Calculated properties

1. wurtzite gallium nitride, interstitial Rh, charge 0, spin 1/2, about C1 symmetry, nucleus: Ga with 4 N at 1.89 to 2.12 Å and 1 Rh at 2.30 Å, 2.3 Å from the atom with the most spin: HSE (remark: the isotropic part lacks core polarization) smallest-magnitude principal value of the ⁶⁹Ga hyperfine tensor -60.6 MHz, ⁶⁹Ga A-tensor eigenvalue of intermediate magnitude -73.7 MHz, ⁶⁹Ga A-tensor eigenvalue of largest magnitude -78.0 MHz